First-principles data

Crystal & Symmetry & System & Functional & Remark & Result \\
\hline
In4NPAs2(010) slab & Cm & 4.1 Å film & DFT (PBE) & - & average nearest-neighbor distance 2.336 Å; film thickness t from the outermost nuclear positions 3.553 Å; minimum distance between any two atoms 2.084 Å \\
InAl4 & I4/mmm & neutral N(i) defect, 25-atom cell & DFT (PBE) & doubtful: the k-mesh, or the interpolation on it, may be too coarse & electronic DOS in a window of about ±0.4 eV centered on the Fermi energy 0.390 states/eV per atom \\
CsSrBr3 & Pnma & (001) surface, 12.1 Å film & SevenNet-l3i5 (machine-learned potential) & - & surface formation energy 0.16 J/m2 \\
GaAlO3 & Cm & Pb substituting for Al (4-fold site), 25% Pb & DFT (PBEsol) & doubtful & total magnetic moment per cell 0.136 μB; maximum atom-resolved spin moment 0.030 μB \\
TiNiGe(001) slab & Pnma & 10.6 Å film & MACE-MPA-0+D3(BJ) (machine-learned potential) & - & surface formation energy 2.89 J/m2 \\
Ta & - & (001) slab, about 10 Å thick, with Fe for the outermost Ta & DFT (PBE) & doubtful & average nearest-neighbor distance 2.679 Å; thickness between the outermost atoms 7.252 Å; substituent–host nearest-neighbor distance in the film 2.604 Å \\
Ge2BiSbTe5 & Cm & (010) surface, 6.2 Å film & hybrid DFT (HSE06) & doubtful: differences from other cells or methods may come from unequal k-meshes, smearings or other settings & theoretical electronic band gap 1.12 eV \\
Cu2STe & P4mm & 2D sheet, 1 layer & DFT (LDA) & doubtful & work function 5.17 eV \\